{"compound": "Hf2TiSnS8", "space_group": "#12", "method": "rVV10", "remark": "without LO-TO splitting", "highest zone-center phonon [cm⁻¹]": 332}
{"compound": "Sc2ZrN2", "space_group": "#166", "system": "(11-20) surface, 6.4 Å slab", "method": "GGA-PBEsol", "work function [eV]": 3.04}